Computed values

## BiAsS3 [P2_1/c]
r²SCAN+rVV10 results
average volume per atom: 23.9 Å3/atom

## LaBiPdS5 [Pca2_1]
r²SCAN+rVV10 results
average volume per atom: 21.9 Å3/atom

## KNaVMoO6 [P4/nmm]
HSE06 hybrid DFT results
theoretical energy band gap: 0.55 eV

## Os2Si [C2/m]
r2SCAN meta-GGA results
density: 16.58 g/cm³
cohesive energy: 7.00 eV per atom
DOS(EF): 0.614 per eV per atom